DFT results

| crystal | space group | system | functional | remark | result |
|---|---|---|---|---|---|
| Ca2Ti2SnSiO10 | C2 | - | r²SCAN | - | min. optical phonon freq. at Γ (imag. as negative) -132.9 cm-1 |
| tetragonal Ge2 Hf1 Pd2 | I4/mmm | - | PET-OMat-S (machine-learned potential) | - | formation energy -0.46 eV/atom |
| half-Heusler MgPdSb | - | - | WC | - | electronic DOS in a window of about ±0.2 eV centered on the Fermi energy 0.415 states/eV per atom; mean Fermi speed 8.099 10⁵ m/s |
| cubic Mo1 Nb2 Ti1 | Fm-3m | - | RPA@r2SCAN | - | formation energy -0.01 eV/atom |
| hexagonal In1 Re1 | P6/mmm | lattice parameters set to MnIn values | HSE06 | - | electronic DOS in a window of about ±0.2 eV centered on the Fermi energy 0.386 states/eV per atom |
| tetragonal Ba1 Cu1 Sr1 | I4mm | - | HSE06 | - | electronic DOS in a window of about ±0.2 eV centered on the Fermi energy 0.917 states/eV per atom; mean Fermi speed 4.010 10⁵ m/s; VRH shear modulus G 9.18 GPa; polycrystalline Young's modulus (Hill) 23.04 GPa; elastic constant C11 34.90 GPa; elastic constant C12 6.56 GPa |
| trigonal C1 Hf3 N2 | P-3m1 | - | r²SCAN | - | phonon contribution to the basal-plane electrical resistivity at 300 K 13.91 μΩ-cm; phonon-limited electrical resistivity ρ_c at 300 K 14.59 μΩ-cm; EPC constant λ 0.654; electron mean free path at 300 K 6.524 nm |
| hexagonal ditungsten nitride | P63/mmc | - | BEEF-vdW | without LO-TO splitting | ω_max(Γ) 548 cm-1 |
| In3B2AsSb4 | R3m | - | r²SCAN | - | min. optical phonon freq. at Γ (imag. as negative) 28.09 cm-1 |
| CrSnGe | I4mm | - | r²SCAN | - | maximum phonon frequency at Γ (simulation cell) 279.0 cm-1; E_mix (ref. CrSn2 and CrGe2, both I4/mmm) 14.84 meV/atom |
| trigonal Ga3 In3 N8 Y2 | P3m1 | - | LDA | doubtful: it includes the strain energy of another functional's geometry | formation energy -0.68 eV/atom |
| CdGa | P-6m2 | on the lattice of MgGa | PBEsol | - | ρ_0λ along c 6.023 10⁻¹⁶ Ω m² |
| rhombohedral H1 Se2 Y1 | R3m | - | r²SCAN | - | mean atomic volume 24.9 Å^3/atom |
| hexagonal Br1 H1 I1 Sc1 | P63mc | - | PET-MAD-S 1.6+D3(BJ) (machine-learned potential) | without LO-TO splitting | ω_max(Γ) 927 cm-1 |
| Ti2FeCoAl8 | I4/mmm | - | PET-OMat-S (machine-learned potential) | - | formation energy -0.33 eV/atom |
| monoclinic F2 O6 Sc1 Se2 Y1 | Pm | - | r²SCAN | - | crystallographic density D_x 3.801 g cm⁻³; mean NN distance 1.836 Å; lattice parameter a 4.248 Å; b lattice parameter 6.841 Å; unit-cell parameter c 6.420 Å; β angle of the conventional unit cell 94.61 degrees |